formula, system, method, remark, result
polar orthorhombic Hf₀.₅Zr₀.₅O₂ (space group Pca2_1) with 6.25% of the cations replaced by Si and 6.25% by Ce, "zero pressure, single Hf₁₄Zr₁₄Si₂Ce₂O₆₄ SQS realization, uniform (no nucleation or domain walls) switching through the tetragonal phase", HSE06 on r2SCAN+rVV10 geometries, not checked against measurements; the tetragonal structure is distorted; the reversed state isn't stable, energy barrier to attain the tetragonal phase 7.6 meV per formula unit
a-InGaZnO (In:Ga:Zn = 3:2:1), "O atom (of a hydroxyl; neighbours Ga at 1.96 Å (which has 4 O), In at 2.17 Å (6 O); H at 0.973 Å; 0.97 Å from the defect) at interstitial H (charge -1; as a hydroxyl; nearest metals Ga at 2.5 Å, In at 2.6 Å, Zn at 2.6 Å, Zn at 3.0 Å and In at 3.1 Å)", HSE06 ΔSCF on r2SCAN geometries, "a learned potential made the glass; it may ionize in a larger cell; metals trap two of the electrons, and in HSE06 such forms are almost never as stable as charge +1; includes a lasting rearrangement of the glass; without the cell's charged background, about 0.2 eV higher per unit of positive charge", XPS chemical shift ΔEb of the O 1s level relative to its mean in the defect-free film 1.83 eV
bare W(110), "C atom (bonded to 3 C and Ru) of intact adsorbed (2,4-dimethylpentadienyl)(ethylcyclopentadienyl)ruthenium, coverage 0.88 per nm²", r2SCAN on r2SCAN+rVV10 geometries, "partly dissociated, with a bond stretched by over 18%; a charge-transfer final state, so the main line may lie higher", "Bader charge of C with the core hole (hole charge included) -1.22 e; screening electrons gained by the adsorbate with the core hole (Bader count, which overstates charge transfer) 0.85"
Pt(111)-(2×2) with 0.25 ML of O in fcc sites, "C atom (in C9H15Pt; bonded to 3 H and Pt; 4.4 Å above the adsorbate-free surface's top heavy atom; one of 2 alike) of the adsorbed product of the step Pt(MeCp)Me3 → C9H15Pt* + H* (Pt(MeCp)Me3 dissociates at a C-H bond of the ring's methyl), coverage 0.94 × 10¹⁴ cm⁻²", RPBE ΔSCF on r2SCAN+rVV10 geometries, "its lab check passed, but had no case like this; the program warned about the relaxation's electronic state; the product may have lower forms; a charge-transfer final state, so the main line may lie higher", "C 1s binding energy (referenced to the Fermi level, calibrated to one measured line) 283.72 eV"